{"compound": "amorphous SiO2 on amorphous InGaZnO4 (model 2)", "system": "O atom (bonded to 2 Ga at 1.93 to 1.99 Å and 2 Zn at 2.11 Å; 3.9 Å from the defect's centre; 3.9 Å into the amorphous InGaZnO4 from the interface) at N on O's site with added H (charge 0; 0.6 Å into the amorphous InGaZnO4 from the interface) in a stack", "method": "HSE06 ΔSCF", "remark": "atoms' shifts narrowly missed their lab check; one small model of the interface", "O 1s BE shift (reference: mean peak position inside the amorphous InGaZnO4, defect absent) [eV]": 0.69}
{"compound": "interstitial Ba in organosilicate glass (SiCOH) with CH2 making up a quarter of the inter-silicon bridges", "system": "charge q = +2, E_F − E_VBM = E_g/2, mean of the per-cell minimum-energy sites", "method": "PBEsol on r²SCAN geometries", "remark": "not checked against measurements; the glass is a bond-switching model", "solution energy with respect to elemental bulk Ba [eV]": -1.10, "solution energy relative to a free barium atom [eV]": -3.22}
{"compound": "AlHCl on Ni(111)", "method": "rev-vdW-DF2", "remark": "some starts fell apart, so it may be short-lived", "shortest interfacial Al–Ni bond, adsorbate Al to surface Ni [Å]": 2.37, "shortest interfacial Cl–Ni bond, adsorbate Cl to surface Ni [Å]": 2.33, "d(Al–Cl) in the adsorbate [Å]": 2.28, "d(Al–H) in the adsorbate [Å]": 1.59}
{"compound": "N interstitial in an electrode/dielectric/electrode stack of (001)-oriented monoclinic HfO2 between TaN(001)", "system": "interface 1, 2.2 Å from the electrode's surface plane, 7.5×10¹³ /cm²", "method": "HSE06", "remark": "one site in one model; includes another atom's leaving its site; includes a wider rearrangement of the stack; another form of the defect shifts it differently; only its sign was checked against measurements", "change in the barrier to electrons at the gate electrode (positive when the effective work function goes up) [eV]": -0.03}
{"compound": "bare NiAl(110)", "system": "Cl atom (bonded to Al) of intact adsorbed AlCl3, coverage 1.08 per nm²", "method": "r²SCAN+rVV10", "bond distance R(Cl–Al) [Å]": 2.11, "height h above the top non-H atom of the adsorbate-free slab [Å]": 3.5}
{"compound": "alpha-quartz silica", "system": "Pd_Si defect, spin magnetic moments of 0 and 1 μB in charge states -2 and -3, respectively", "method": "HISS", "remark": "a lower electronic state was found; an unsure charge correction; one vibration describes it poorly; a lower state was found; such barriers missed their lab check, and real ones can be far lower", "classical e⁻ capture barrier (CCD curve crossing, q_initial = -2) [eV]": 0.50, "Marcus barrier for electron capture in charge state -2 [eV]": 0.28}
{"compound": "amorphous Ta2O5 with 4.7 OH per nm²", "system": "reaction [C4H9O3P]H* + MoCl5 → [C4H9O3P]MoCl4* + HCl at a full inhibitor layer of butylphosphonic acid (bound by BuPO3H2 + OH* → PC4H10O3* + H2O; 4.7 per nm²), 1.27 nm² cell", "method": "optB88-vdW//r²SCAN+rVV10", "remark": "not checked against measurements; an unconfirmed saddle; one patch of a glass that a learned potential made; the slab has a lower form", "transition-state level, with the zero of energy at the separated reactants [eV]": 1.54, "E_TS − E_IS, with the adsorbed state as initial state (IS) [eV]": 2.35}
{"compound": "non-crystalline InGaZnO4 formed by cooling at 270 kelvin per picosecond", "system": "O atom (bonded to 1 In and 3 Zn; 2.47 Å from the defect) at interstitial H (charge -1; as H on metal; nearest metals Ga at 1.7 Å, Zn at 1.8 Å, Zn at 2.6 Å, In at 3.0 Å and Ga at 3.1 Å)", "method": "r2SCAN", "remark": "such values missed their lab check; a learned potential made the glass; usually not the lowest form at this charge", "¹⁷O quadrupole coupling constant (C_Q) [MHz]": -2.33, "quadrupolar asymmetry": 0.37}
{"compound": "Si(111) with a full monolayer of H in on-top sites", "system": "band of the antisymmetric Mo-O stretch of O bonded to Mo (one mode per cell) at the reacting site after the step Si-H* + MoO2Cl2 → Si-MoO2Cl* + HCl, supercell cross-section 1.2 nm²", "method": "r²SCAN+rVV10", "remark": "the product may have lower forms", "mean length of the bonds involved in the stretch [Å]": 1.687, "longitudinal interatomic force constant (Cartesian IFC) of the bond [eV/Å²]": 48.7}
{"compound": "atomic bromine overlayer on the Si/Ti-terminated (131) surface of C54-phase TiSi2 (a < b < c setting)", "system": "cell cross-section 1.11 nm^2", "method": "harmonic free energies on optB88-vdW//rev-vdW-DF2", "remark": "not checked against measurements; rough, and ignores reactions", "thermodynamic equilibrium coverage (T = 200 °C, p = 10 Pa Br2) [per nm²]": 8.1, "thermodynamic equilibrium coverage (T = 300 °C, p = 10 Pa Br2) [per nm²]": 8.1, "thermodynamic equilibrium coverage (T = 400 °C, p = 10 Pa Br2) [per nm²]": 8.1}
{"compound": "clean (111)A surface of GaAs with 2×2 reconstruction", "system": "neutral In atom on Ga's site, periodic surface cell, 1.66 nm²", "method": "r²SCAN+rVV10", "remark": "this method missed its lab check", "segregation energy from the fifth atomic layer to the top atomic layer (negative if favourable) [eV]": -0.14, "ΔE_seg from the 5th to the 3rd atomic layer (negative favours segregation) [eV]": -0.11}
{"compound": "the transition state of the gas-phase reaction CH3C(O)OH + cyclo[OSiH2OSiH2] → CH3C(O)OSiH2OSiH2OH", "system": "singlet path; second reactant: a molecular model of a siloxane ring of two Si; surface modeled: silica", "method": "ωB97X-D3(BJ)", "imaginary-mode wavenumber (magnitude) [cm^-1]": 187, "Hirshfeld charge of the first reactant fragment [e]": 0.04}